Computed values

According to GGA-PBEsol, the CdHg₂ZnS₄(100) surface (space group I4̄2m) (5.7 Å film) has a surface energy of 0.75 J/m2.

At the PET-OMat-S (machine-learned potential) level, the GaAl₃PSb₃(112̄0) surface (space group R3m) (10.6 Å film) shows a surface energy of 0.47 J/m2.

According to mBEEF, the LaIrPtSi₂(100) surface (space group P4/nmm) (8.4 Å film) (remark: doubtful: it includes the strain energy of another functional's geometry) has a surface energy of 1.58 J/m2.

At the MACE-MPA-0 (machine-learned potential) level, the Sr₃CaZn₂(110) surface (space group P4mm) (5.4 Å film) shows a surface energy of 0.39 J/m2.

At the r²SCAN level, the Co₂AgAl₄(112̄0) surface (space group R3m) (5.6 Å film) (remark: doubtful: it includes the strain energy of another functional's geometry) shows a surface energy of 1.37 J/m2.

According to TM, the LuScO₃(100) surface (space group Pnma) (8.4 Å film) (remark: doubtful: it includes the strain energy of another functional's geometry) has a surface energy of 1.58 J/m2.

At the r2SCAN+SOC level, the Nb₄VGa₃(101) surface (space group I4/mcm) (4.4 Å film) (remark: doubtful: it includes the strain energy of another functional's geometry) shows a surface energy of 2.13 J/m2.

At the r²SCAN level, the InAlBP₃(100) surface (space group Pmn2₁) (11.1 Å film) shows a surface energy of 0.63 J/m2.